{"formula": "melt-quenched amorphous InGaZnO4 (quench rate 3 K/ps)", "case": "Ga atom (bonded to 4 O; 2.72 Å from the defect) at interstitial H (charge -1; as H on metal; nearest metals In at 1.8 Å, Ga at 2.7 Å, Zn at 2.9 Å, Ga at 2.9 Å and In at 2.9 Å)", "xc": "HSE06 on r²SCAN geometries", "remark": "such values missed their lab check; a learned potential made the glass; usually not the lowest form at this charge; includes a lasting rearrangement of the glass", "⁷¹Ga C_Q [MHz]": 32.0}